First-principles data

At the r²SCAN level, CuAuGa₂O₄ in P6̄m2 shows a rigidity modulus of 63 GPa and a Young's modulus E of 169 GPa. According to r²SCAN+rVV10, Bi3SbS6 in Pmc21 has a rigidity modulus of 16 GPa and a Young's modulus E of 43 GPa. According to r²SCAN, Cu₅Si in C2/m has a rigidity modulus of 61 GPa and a Young's modulus E of 164 GPa. According to r²SCAN, Zr₅ZnSn₃ in Pnma has a rigidity modulus of 58 GPa and a Young's modulus E of 147 GPa.